First-principles data

tetragonal (P42/nmc) Hf0.5Zr0.5O2 with Ce on 37.5% of the cation sites, stress-free, one quasi-random Ce12Hf10Zr10O64 cell by HSE06 on r2SCAN+rVV10 geometries (remark: not checked against measurements) -> theoretical Eg (counting any defect levels) 3.8 eV
t-phase ZrO2 (space group P42/nmc), clamped to the polar phase's (111) plane at -2% biaxial strain, in its own lowest orientation by r2SCAN (remark: not checked against measurements) -> theoretical Eg 4.6 eV
Pca2₁ Hf0.5Zr0.5O2 with 6.25% Sm on cation sites, compensated by vacancies on 1.56% of O sites, stress-free, one quasi-random Hf15Zr15Sm2O63 cell by HSE06 on r2SCAN+rVV10 geometries (remark: not checked against measurements; 4f levels left out) -> theoretical Eg (counting any defect levels) 4.9 eV
RP-structured Sr3Ti2O7, (001) film clamped to the lattice of SrRuO3, space group I4/mmm by HSE06 on r2SCAN+rVV10 geometries (remark: not checked against measurements) -> theoretical Eg 3.4 eV